Calculated properties

compound, symmetry, theory, calculated bandgap [eV]
Cs3Cu6Ti2ReTe4Se8, P1, r2SCANh, 0.54